First-principles data

formula, symmetry, case, functional, remark, change in unrelaxed cleavage energy per F atom with respect to the pristine crystal [eV], maximum traction under rigid separation (estimated at the r2SCAN peak-traction opening) [GPa], relative change in cohesive strength vs. the pure crystal (estimated at the r2SCAN peak-stress separation) [%]
Cu, Fm-3m, "cleavage through a sheet of interstitial F in the (111) plane, 4.52 F per nm² or 1 per 4 primitive cells of the plane, neutral cell, cut between atomic planes 2.06 Å apart", r²SCAN+rVV10 on r²SCAN geometries, not checked against measurements, -2.73, 10.2, -57.7